{"compound": "Ru", "system": "film with its surfaces parallel to the (10-10) planes, thickness ≈ 9 Å, Co substituted for the outermost Ru", "method": "PBE", "average nearest-neighbor distance [angstrom]": 2.580, "geometric thickness (center to center of the outermost atoms) [angstrom]": 7.370, "minimum distance d_min from a substitution site to any atom in the rest of the slab [angstrom]": 2.532}
{"compound": "beta-RuP4 (001)", "system": "11.7 Å thick film", "method": "PBE", "average nearest-neighbor distance [angstrom]": 2.228, "slab thickness between the outermost nuclei [angstrom]": 10.79, "minimum interatomic distance [angstrom]": 2.194}